Computed values

Within OFR2, Cd4HgO5 (space group I4/m) is found to have a density of states within about 0.2 eV of the Fermi energy of 0.163 states/eV per atom.

Within AM05, W₂V (space group C2/m, no. 12) is found to have a density of states within about 0.2 eV of the Fermi energy of 0.518 states/eV per atom.

Within PBEsol, AuV₈ (space group I4/mmm, no. 139) (+1% equibiaxial strain in (001)) is found to have a density of states within about 0.2 eV of the Fermi energy of 1.001 states/eV per atom, a strain energy of 2.362 meV/atom and a mean in-plane normal stress in the tension-positive convention of 2.904 GPa.

Mo₄W₅ (space group I4/mmm, no. 139) (-3% equibiaxial strain in (100)) was studied in HISS, where its density of states within about 0.2 eV of the Fermi energy equals 0.329 states/eV per atom, its strain energy equals 62.75 meV/atom and its mean in-plane normal stress in the tension-positive convention equals -21.95 GPa.

Within HSE06, V₂ZrC₂ (space group Immm, no. 71) is found to have a density of states within about 0.2 eV of the Fermi energy of 0.276 states/eV per atom.

Ga₂VTa (space group Amm2, no. 38) ((001)-plane biaxial strain: +1.6%, cell clamped out of plane) was studied in r2SCAN, where its density of states within about 0.2 eV of the Fermi energy equals 0.335 states/eV per atom and its mean Fermi speed equals 3.423 10⁵ m/s.

Zr₃ScC (space group Pm-3m, no. 221) was studied in HSE06, where its density of states within about 0.2 eV of the Fermi energy equals 0.792 states/eV per atom, its isotropic shear modulus μ (Hill approximation) equals 65.90 GPa, its Hill Young's modulus EH equals 168.1 GPa, its C11 equals 215.0 GPa, its C12 equals 79.30 GPa and its C44 equals 64.62 GPa.

Y3Cu2 (space group Cmmm) was studied in LDA, where its density of states within about 0.2 eV of the Fermi energy equals 1.062 states/eV per atom.

ZnRu₂Sc₃ (space group P4/mmm, no. 123) was studied in LDA, where its density of states within about 0.2 eV of the Fermi energy equals 0.643 states/eV per atom.

ordered Hf₀.₅Zr₁.₅GeN (space group P3m1, no. 156) was studied in HISS, where its density of states within about 0.2 eV of the Fermi energy equals 0.312 states/eV per atom.

AlCuPdIr (space group F-43m, no. 216) was studied in LAK, where its density of states within about 0.2 eV of the Fermi energy equals 0.354 states/eV per atom and its mean Fermi speed equals 5.824 10⁵ m/s.

Within PBEsol, B2 RuAl (space group Pm-3m) (+1% biaxial strain in the (110) plane) is found to have a density of states within about 0.2 eV of the Fermi energy of 0.794 states/eV per atom, a mean Fermi speed of 5.577 10⁵ m/s, a polarization-averaged intraband plasma energy of 7.774 eV, a ⟨ρλ⟩ (orientational average) of 5.596 10⁻¹⁶ Ω m², a strain energy of 3.442 meV/atom and a mean in-plane normal stress in the tension-positive convention of 4.073 GPa.

Al₃Ru₄Ti (space group P4/mmm, no. 123) was studied in MS0, where its density of states within about 0.2 eV of the Fermi energy equals 0.675 states/eV per atom.

Nb₄C₃N (space group P4/mmm, no. 123) was studied in rSCAN, where its density of states within about 0.2 eV of the Fermi energy equals 0.386 states/eV per atom.

SrZn5 (space group F-43m) was studied in HSE06, where its density of states within about 0.2 eV of the Fermi energy equals 0.381 states/eV per atom.

Cu₂BaAs₂ (space group P4/mmm, no. 123) (constrained to the BaPd₂As₂ lattice) was studied in HSE06, where its density of states within about 0.2 eV of the Fermi energy equals 0.302 states/eV per atom.

NbW₄C₅ (space group Amm2, no. 38) was studied in r²SCAN+SOC, where its density of states within about 0.2 eV of the Fermi energy equals 0.320 states/eV per atom.

CrAsS₄ (space group C2/m, no. 12) was studied in r²SCAN+rVV10, where its density of states within about 0.2 eV of the Fermi energy equals 0.375 states/eV per atom, its degree of spin polarisation around EF equals 57.00 % and its largest on-site spin moment equals 2.644 μ_B.

ZnAuHf₄N₂ (space group P-6m2, no. 187) was studied in PBEsol, where its density of states within about 0.2 eV of the Fermi energy equals 0.457 states/eV per atom, its isotropic shear modulus μ (Hill approximation) equals 82.23 GPa, its Hill Young's modulus EH equals 212.2 GPa, its C11 equals 295.1 GPa, its C12 equals 104.0 GPa and its C13 equals 109.8 GPa.

Within PBEsol, Al₄N₂PSb (space group Cm, no. 8) is found to have a density of states within about 0.2 eV of the Fermi energy of 0.259 states/eV per atom.

Within PBEsol+SOC, In₃CuBa (space group Pm-3m, no. 221) is found to have a density of states within about 0.2 eV of the Fermi energy of 0.685 states/eV per atom.

Within HISS, Sn₂GePb₅ (space group R3m, no. 160) is found to have a density of states within about 0.2 eV of the Fermi energy of 0.159 states/eV per atom.

copper monoxide (space group P4₂/mmc, no. 131) (constrained to the AgO lattice) was studied in PBEsol, where its density of states within about 0.2 eV of the Fermi energy equals 0.625 states/eV per atom, its mean Fermi speed equals 2.731 10⁵ m/s, its polarization-averaged intraband plasma energy equals 3.098 eV, its Drude plasma frequency for light polarized in the basal plane equals 2.644 eV, its bare c-axis plasma frequency ωp,c equals 3.847 eV and its ⟨ρλ⟩ (orientational average) equals 15.42 10⁻¹⁶ Ω m².

Within PBEsol, GaV₄Ge (space group P4/mmm, no. 123) (-2% equibiaxial strain in (001)) is found to have a density of states within about 0.2 eV of the Fermi energy of 0.726 states/eV per atom, a strain energy of 11.56 meV/atom and a mean in-plane normal stress in the tension-positive convention of -7.223 GPa.

Within r²SCAN+SOC, Zr3TaN4 (space group Pmm2) is found to have a density of states within about 0.2 eV of the Fermi energy of 0.342 states/eV per atom.

AuMoTi₂ (space group Fm-3m, no. 225) was studied in r²SCAN-L, where its density of states within about 0.2 eV of the Fermi energy equals 0.990 states/eV per atom and its mean Fermi speed equals 2.984 10⁵ m/s.

AlCoIrNi (space group Pmmm) was studied in HISS (remark: doubtful: it relaxed to a cell whose proportions differ from the given one's by over 8%), where its density of states within about 0.2 eV of the Fermi energy equals 0.252 states/eV per atom, its degree of spin polarisation around EF equals -25.30 %, its isotropic shear modulus μ (Hill approximation) equals 56.52 GPa, its Hill Young's modulus EH equals 153.4 GPa, its largest on-site spin moment equals 2.097 μ_B and its isotropic Poisson ratio (VRH) equals 0.357.

Within MS0, GaAgZnCa (space group F-43m, no. 216) is found to have a density of states within about 0.2 eV of the Fermi energy of 0.388 states/eV per atom and a mean Fermi speed of 8.332 10⁵ m/s.

211 MAX phase vanadium aluminium carbide (-3% strain along [11-20], no Poisson relaxation) was studied in LDA, where its density of states within about 0.2 eV of the Fermi energy equals 0.522 states/eV per atom, its strain energy equals 13.23 meV/atom and its uniaxial normal stress (compression negative) equals -12.31 GPa.

ordered Hf₀.₅Ti₀.₅Ge (space group R-3m, no. 166) was studied in r2SCAN, where its density of states within about 0.2 eV of the Fermi energy equals 0.237 states/eV per atom, its mean Fermi speed equals 4.596 10⁵ m/s, its polarization-averaged intraband plasma energy equals 2.756 eV, its Drude plasma frequency for light polarized in the basal plane equals 2.635 eV, its bare c-axis plasma frequency ωp,c equals 2.981 eV and its ⟨ρλ⟩ (orientational average) equals 33.61 10⁻¹⁶ Ω m².

Within OFR2, LaRh2Si2N (space group I4/mmm) (+1.5% biaxial strain in the (100) plane) is found to have a density of states within about 0.2 eV of the Fermi energy of 0.383 states/eV per atom, a strain energy of 5.918 meV/atom and a mean in-plane normal stress in the tension-positive convention of 4.068 GPa.

Within SCAN+rVV10, cobalt disilicide (space group I4/mcm, no. 140) (at 1.5 gigapascals) is found to have a density of states within about 0.2 eV of the Fermi energy of 0.310 states/eV per atom.